{"compound": "tetragonal Zr2Ni3ZnGa2", "space_group": "P-4m2", "method": "r²SCAN+rVV10", "V/N [Å³ per atom]": 14.3}
{"compound": "orthorhombic K2CuNbSe4", "space_group": "Fddd", "method": "DFT (PBE)", "V/N [Å³ per atom]": 30.4}